Formula	System	Theory	Remark	Result
subsurface O_i beneath Co/Si-terminated CoSi2(110)	O adlayer at 4.9 at./nm² (4 at./cell), most weakly held atom buried at its energetically preferred site 2.15–4.3 Å down, rest of the layer still on the surface	rev-vdW-DF2	-	frequency ν of the softest of the three localized O modes with the host held fixed 162 cm-1; vibrational wavenumber of O in the frozen host (intermediate mode of three) 470 cm-1; O vibrational frequency (highest of three modes, frozen lattice) 737 cm-1
O penetration TS at TaSi2(10-12) (Si-terminated)	O overlayer of areal density 9.8 nm⁻² (10 atoms per cell), most weakly held atom between its optimal sites on the surface and no more than 2.15 Å beneath it, remainder left adsorbed	rev-vdW-DF2	a whole plane shifted sideways, so it may depend on the slab's size	lower of the two O vibrational frequencies perpendicular to the path (host atoms fixed) 332 cm-1; ν⊥(O) (higher of two modes perpendicular to the path, fixed host) 625 cm-1